Calculated properties

At the HISS level, the Vac_In–Sn_Ga center in indium gallium zinc oxide in P2/m, monoclinic (cation-ordered model, 6-fold O-coordinated In site, mean neighbour distance 2.19 Å, spin moment 2 μB at charge 0 and 1 μB at charge -1) (remark: one charge is never the lowest (negative U); the same atoms are lower as another defect; such values missed their lab check) shows a relaxation energy in charge state 0, from the equilibrium geometry of charge state -1 of 1.27 eV, a Huang-Rhys parameter for charge state 0, from the relaxed geometry of charge state -1 of 40, a 1D effective phonon energy ħΩ, charge 0, 0/-1 CCD of 28 meV, a relaxation energy in charge state -1, from the equilibrium geometry of charge state 0 of 1.37 eV, a Huang-Rhys parameter for charge state -1, from the relaxed geometry of charge state 0 of 38 and a 1D effective phonon energy ħΩ, charge -1, 0/-1 CCD of 33 meV.
At the binary-encounter-Bethe (BEB) theory on G0W0 levels//ωB97X-D3(BJ) level, gaseous CuI (name: copper monoiodide) (remark: not checked against measurements) shows a peak value of the total electron ionisation cross-section Q_ion of 8.81 Å² and an electron ionization (EI) cross-section peak energy of 76 eV.
According to r2SCAN meta-GGA, an extra Re atom in amorphous Ta50N32O18 (relaxed from the largest voids, mean over sites) (remark: a learned potential made the glass) has a net atomic charge of Re at its resting site from Bader analysis of -0.27 e, a Bader volume of Re at its equilibrium site of 19.4 Å3, an on-site magnetic moment of rhenium in its relaxed configuration of 0 μ_B and a distance from Re to its nearest neighbor at rest of 2.09 Å.
At the PBE0-D3(BJ)/SMD//B3LYP-D4 with no outer waters level, the aqueous conversion of [Sn(H3SiO4)2(H2O)2] (seesaw, singlet, ligand bound by 2 O, protonated at O ×6) to [Sn(H3SiO4)2(H2O)] (trigonal pyramidal, singlet, ligand bound by 2 O, protonated at O ×6) (balanced by liquid water; ligand, in any protonation state: silicate) (remark: not checked against measurements) shows a standard Gibbs energy change at 25 °C of -3.5 kJ/mol.
According to DD-r2SCAN, the Re_Al defect in 2H-aluminium nitride (overall spin moment 1 μB when the defect charge is +3, 2 μB when it is +2) (remark: such values missed their lab check) has a relaxation energy in charge state +3, from the equilibrium geometry of charge state +2 of 0.78 eV, a Huang-Rhys parameter for charge state +3, from the relaxed geometry of charge state +2 of 11, a 1D effective phonon energy ħΩ, charge +3, +3/+2 CCD of 61 meV, a relaxation energy in charge state +2, from the equilibrium geometry of charge state +3 of 0.81 eV, a Huang-Rhys parameter for charge state +2, from the relaxed geometry of charge state +3 of 12 and a 1D effective phonon energy ħΩ, charge +2, +3/+2 CCD of 61 meV.
At the DLPNO-CCSD(T)/CBS//B3LYP-D4 plus ωB97M-V/SMD solvation level, the aqueous cleavage of the Si-O bond of Si(OH)2F-OH by F⁻ with NH4⁺ (1 M pre-complexed etchant, +3 explicit H2O, associative route, alternative to the lowest route found) (remark: this method missed its lab check) shows a ΔG‡(25 °C, largest rise from reactants or any earlier minimum) of 48.9 kJ/mol.
According to HSE06 hybrid DFT, the Vac_La–Ge_La center in hexagonal lanthanum sesquioxide in P-3m1, trigonal (charge -1, spin 1/2, about C1 symmetry, nucleus: La with 7 O at 2.33 to 2.73 Å, 2.59 Å from the atom with the most spin) (remark: this charge is never the stable one; the isotropic part lacks core polarization) has a smallest-magnitude principal value of the ¹³⁹La hyperfine tensor of -16.8 MHz, a lanthanum-139 principal hyperfine constant A2 (second largest in magnitude) of -16.9 MHz and a ¹³⁹La A-tensor principal component (largest in magnitude) of 57.4 MHz.
At the harmonic transition-state theory on optB88-vdW//rev-vdW-DF2 level, the surface reaction Si2H6* → SiH3SiH2* + H* on NiSi (111), Ni/Si-terminated, carrying 1.9 EtCp per nm² beforehand (surface cell area 1.54 nm²) (remark: the same calculation in rev-vdW-DF2 missed its lab check on clean surfaces' barriers) shows a log10 of the forward rate constant in s⁻¹ at 200 °C of 9.3, a log10 of the forward rate constant in s⁻¹ at 300 °C of 9.6, a log10 of the forward rate constant in s⁻¹ at 400 °C of 9.8 and a log10 of the reverse rate constant in s⁻¹ at 300 °C, per site at unit coverages of -0.3.
According to transition-state theory on RPBE with r2SCAN+rVV10's prefactor, one adsorbed Fe atom on an Re(0001) substrate (remark: the same calculation in r2SCAN+rVV10 missed its lab check on barriers) has a per-path rate constant for hopping in the lowest-barrier direction at 25 °C of 5.9e+08 s⁻¹, a per-path rate constant for hopping in the lowest-barrier direction at 100 °C of 3.2e+09 s⁻¹, a per-path rate constant for hopping in the lowest-barrier direction at 250 °C of 2.2e+10 s⁻¹ and a per-path rate constant for hopping in the lowest-barrier direction at 400 °C of 6.4e+10 s⁻¹.
According to r2SCAN meta-GGA, an O atom (bonded to 4 In; 3.43 Å from the defect) at an O vacancy holding one H (charge -1; as H on metal; the missing O was bonded to 3 In; nearest metals In at 1.4 Å, In at 2.2 Å, In at 2.6 Å, In at 3.6 Å and Ga at 3.8 Å) in amorphous multicomponent oxide with In, Ga and Zn cations in a mole ratio of 4:1:1 (remark: such values missed their lab check; a learned potential made the glass; metals trap two of the electrons, and in HSE06 such forms are almost never as stable as charge +1; includes a lasting rearrangement of the glass) has a C_Q (e²qQ/h) of ¹⁷O of -1.24 MHz and an EFG tensor asymmetry of 0.27.
According to PBEsol on HSE06 geometries, the P_Si–Mg_Si center in 4H-carborundum in P6_3mc, hexagonal (4H polytype, charge 0, spin 1/2, on the quasi-cubic site of Si and the quasi-cubic site of Si, about C1 symmetry, nucleus: Mg with 4 C at 2.06 to 2.19 Å, part of the defect, 2.19 Å from the atom with the most spin) (remark: the isotropic part lacks core polarization) has an A_iso(²⁵Mg) of 2.34 MHz and an anisotropic ²⁵Mg hyperfine coupling constant b (A∥ = a + 2b) of -2.44 MHz.
According to r2SCAN ΔSCF on r2SCAN+rVV10 geometries, a C atom (in C8H19N2Si; bonded to 3 H and C; one of 6 alike) of reacted SiH2(NHtBu)2 (split into C8H19N2Si (on N and Si), H (on Si) and 2 × H (on N)) on pristine (0001) facet of β-phase Si3N4 (adsorption density 0.67 nm⁻²) (remark: not checked against measurements; the surface is metastable, as it has a lower form; other products may be lower) has a core-level C 1s binding-energy shift (relative to C bonded to 3 H and C in gaseous SiH2(NHtBu)2) of -0.34 eV, an initial-state part of the C 1s shift (relative to C bonded to 3 H and C in gaseous SiH2(NHtBu)2) of 0.89 eV and a final-state (screening) part of the C 1s shift (relative to C bonded to 3 H and C in gaseous SiH2(NHtBu)2) of -1.23 eV.
According to r2SCAN on HSE06 geometries, the S_Si–S_Si center in c-elemental silicon (charge +1, spin 1/2, about D3d symmetry, nucleus: Si with 4 Si at 2.35 to 2.37 Å, 2.36 Å from the atom with the most spin, mean of 12 alike) (remark: probably depends on the cell's size; sensitive to the k-mesh; the isotropic part lacks core polarization) has a ²⁹Si Fermi contact term of 3.77 MHz and an anisotropic HF interaction constant b for ²⁹Si (defined by A∥ = a + 2b) of -0.41 MHz.
At the optB88-vdW//rev-vdW-DF2 level, dissociation of adsorbed SiH3N(CH3)2 into SiH2N(CH3)2* and H* on Si-terminated WSi2(112) (tetragonal phase) bearing 4.8 CH3 per nm² (surface cell area 1.24 nm²) (remark: the same calculation in rev-vdW-DF2 missed its lab check on clean surfaces' barriers; the surface itself rearranges) shows an activation energy from the adsorbed reactant of 1.47 eV and a TS energy vs. gas-phase reactant of 1.04 eV.
At the PBEsol on r2SCAN geometries level, an excess Ni atom in non-crystalline As2Se3 (ground-state site in each structural model, averaged over models) (remark: not checked against measurements; a learned potential made the glass; the guest binds to a flaw of the glass in some cells; charge or spin leaves the guest in some cells; inside a band) shows a (+3/+2) thermodynamic transition level above the valence band edge of -0.24 eV.
According to rev-vdW-DF2//r2SCAN+rVV10, the etch step (*O)3SiF + HF(g) + NH3(g) → (*O)2SiF2 + *OH + NH3(g) (HF breaking the Si-O back bond, with NH3 as the proton's relay) on α-quartz SiO2(10-10) with 7.6 vicinal silanols per nm² (1.31 nm² cell) (remark: not checked against measurements; a better way to the gas may need less; the reference surface relaxed to a lower form) has a desorption energy E_des of the volatile product of 0.37 eV.